Q: What does HSE06 give for the (11-20) surface of Ba4PdCuZn2 [P-6m2] (8.9 Å film)?
A: The vacuum work function is 2.49 eV.

Q: What does TASK give for Ca3VN3 [Cmcm]?
A: The theoretical width of the largest electronic gap close to E_F is 1.512 eV and the theoretical HOMO-LUMO gap is 1.512 eV.